Simulation summary

Compound; Space group; System; Method; Remark; Result
PdZnAl4; R-3m; -; PET-MAD-S 1.6 (machine-learned potential); -; bulk modulus 95 GPa
CNbTa; P2/m, no. 10; V(C)× (next to 3 Nb and 3 Ta), 24-site supercell, all Δμ = 0 relative to the elemental phases; PET-OMat-S (machine-learned potential); -; defect formation energy 2.7 eV
Ga3Li; Pm-3m, no. 221; (111) facet, 4.6 Å thick; PBEsol; -; "mean distance to the nearest neighbour 2.768 Å; distance between the film's outermost nuclei 2.876 Å; shortest distance between two atoms 2.743 Å"
Si6C5Ge; R3; neutral C vacancy (site 3 of 3), 24-atom cell, from the pure elements; PBEsol; -; defect formation energy 3.1 eV
Y4Hf3ZrO14; R-3m; -; PBE; -; energy of formation -3.6 eV/atom
Al2BInSb4; R3m, no. 160; Be(B), 1-in-4 replacement; LDA; -; density of states within about 0.4 eV of the Fermi level 0.102 states/eV per atom
Ti2Si3C5; R3m; -; HSE06; -; "calculated widest gap near the Fermi level 1.703 eV; calculated gap between filled and empty levels 1.703 eV"
ordered GaSe0.5S0.5; C2/m, no. 12; atomically thin sheet, 2 layers thick; HSE06@PBE; -; ionization energy 6.1 eV
aluminum arsenide; -; Zn(Al), 1-in-16 replacement; r2SCAN; doubtful; substitution energy 1.4 eV
Ge2N4Si; Cc, no. 9; In(Ge) (site 1 of 2), 1-in-8 replacement; PBE; -; "lattice constant a 6.920 Å; lattice constant b 9.583 Å; lattice constant c 5.878 Å; mean distance from the doped site to its 4 nearest neighbours 2.094 Å; change in volume per atom 3.237 %"
ordered Ge0.875Si0.125; P3m1, no. 156; P(Si), 1-in-4 replacement; PBEsol; -; "lattice constant a 4.005 Å; lattice constant c 13.01 Å; mean distance from the doped site to its 4 nearest neighbours 2.442 Å; change in volume per atom 0.279 %"
Al2Ga4P3Sb3; Cm, no. 8; -; PBE; -; energy of formation -0.3 eV/atom
CoMnV2; P4/mmm, no. 123; (110) facet, 8.1 Å thick; PBEsol; -; surface energy 2.8 J/m2
Ni3Te4; C2/m, no. 12; -; MACE-MPA-0 (machine-learned potential); -; energy of formation -0.2 eV/atom
InBi; P4/nmm; (001) surface, 15.0 Å film; PBE; -; work function 4.3 eV
ordered WGe0.75Si1.25; Amm2, no. 38; As(Ge) (site 2 of 3), 1-in-6 replacement; PBEsol; -; density of states within about 0.4 eV of the Fermi level 0.196 states/eV per atom
Al2Ti; -; (010) surface slab, ~12 Å thick; r2SCAN; -; work function 4.3 eV
rutile chromium dioxide; -; (100) facet, 6.6 Å thick; LDA; -; "density of states within about 0.2 eV of the Fermi level 0.410 states/eV per atom; spin polarisation near the Fermi level 99.83 %; largest spin moment on one atom 2.469 μB"
F4PbSr; R-3m, no. 166; (11-20) facet, 4.2 Å thick; HSE06@PBE; -; ionization energy 7.9 eV
molybdenum ditelluride; P21/m, no. 11; atomically thin sheet, 1-layer slab; PBE+D3(BJ); -; cleavage energy 0.6 J/m2
Si6Ta2Zr; C222, no. 21; V(Ta)×, 36-atom supercell; SCAN; -; density of states within about 0.4 eV of the Fermi level 0.280 states/eV per atom
MoPb2; P6422, no. 181; (0001) facet, 7.6 Å thick; MACE-MPA-0 (machine-learned potential); -; surface energy 0.0 J/m2
ordered Mg0.8Zn0.2O; C2/m, no. 12; V(O)× (next to 5 Mg and 1 Zn), 30-site supercell, all Δμ = 0 relative to the elemental phases; MACE-MPA-0 (machine-learned potential); -; defect formation energy 6.7 eV
InGaAl4As6; C222; -; PBEsol; -; bulk modulus 69 GPa
PtSSe5Sn2; Cm, no. 8; atomically thin sheet, 2 layers thick; r2SCAN; doubtful; mean electron mass 0.67 m_e
ordered Hf0.5Zr0.5Se2; I-4m2, no. 119; -; PBEsol; -; "lattice constant a 5.271 Å; lattice constant c 10.92 Å"
WTeO6; R-3; Ta substituting for Te, under +1% of biaxial strain in the (0001) plane (on the ordered crystal's own axes), 1 in 4; PBE; doubtful: the moment doesn't fit the electron count, so bands are partly filled on this k-mesh; "net spin moment of the cell 0.852 μB; largest spin moment on one atom 0.044 μB"
In2Ni3Sb2; C2/m, no. 12; (001) facet, 10.3 Å thick; PBE; -; density of states within about 0.2 eV of the Fermi level 0.643 states/eV per atom
LiBiSeTe; Pmn21; (100) surface, 6.7 Å film; rev-vdW-DF2; -; calculated smallest direct gap 0.761 eV
CdGeMgO6Sn; R3, no. 146; -; r²SCAN0; -; calculated band gap 4.9 eV
ordered Mg0.2Zn0.8Te; Cm, no. 8; V(Te)× (site 4 of 5), 30-site supercell, all Δμ = 0 relative to the elemental phases; PBE+D4; doubtful: it includes the strain energy of another functional's geometry; defect formation energy 3.1 eV
1T-hafnium diselenide; -; atomically thin sheet, 2 layers thick; LAK; -; electron affinity 4.9 eV